1. Na2MnSe2 (space group Ibam), start: HSE06: DFT (HSE06) bandgap of the HSE06 calculation used as input to G0W0 2.98 eV
2. LuTi2Ga4 (space group #139): DFT-r2SCAN volume per atom 17 Å³ per atom